{"compound": "GaKO2", "space_group": "P6_3/mmc, No. 194", "method": "r2SCAN meta-GGA", "remark": "without LO-TO splitting", "highest optical phonon frequency at Γ [cm^-1]": 604}
{"compound": "yuanjiangite (SnAu)", "system": "ε = +1% along [0001], all other strain components zero", "method": "rev-vdW-DF2", "remark": "without LO-TO splitting", "highest optical phonon frequency at Γ [cm^-1]": 144}
{"compound": "Ru2Ni2GeSi", "space_group": "P4mm", "method": "PET-OMat-S (machine-learned potential)", "remark": "without LO-TO splitting", "highest optical phonon frequency at Γ [cm^-1]": 402}
{"compound": "Pt2Ta", "space_group": "Immm, No. 71", "system": "at a pressure of 6 GPa", "method": "HSEsol", "remark": "without LO-TO splitting", "highest optical phonon frequency at Γ [cm^-1]": 187}